According to r2SCAN+rVV10, Sr6As2PTe (space group P21/c) has a spin contribution to the total magnetic moment with SOC of 0.97 μB per formula unit.
According to r2SCAN, Ba3GaSn2O9 (space group P-3m1) has a spin contribution to the total magnetic moment with SOC of 1.00 μB per formula unit.
At the r2SCAN+rVV10 level, hexagonal lanthanum aluminum telluride (La6AlTe2) (space group P-62m) shows a spin contribution to the total magnetic moment with SOC of 0.95 μB per formula unit.
According to r2SCAN, cubic intermetallic Ti6PtGa (space group Pm-3) has a spin contribution to the total magnetic moment with SOC of 0.63 μB per formula unit.
At the r2SCAN+rVV10 level, monoclinic rubidium plutonium selenide (Rb2Pu3Se6) (space group C2/m) shows a spin contribution to the total magnetic moment with SOC of 13.58 μB per formula unit.
At the r2SCAN level, monoclinic LaAm4O10B3 (space group Cm) shows a spin contribution to the total magnetic moment with SOC of 27.43 μB per formula unit.
According to r2SCAN, trigonal InAcIO6 (space group P312) has a spin contribution to the total magnetic moment with SOC of 0.99 μB per formula unit.
According to r2SCAN, monoclinic intermetallic Ni4Ir3Zn (space group C2/m) has a spin contribution to the total magnetic moment with SOC of 3.26 μB per formula unit.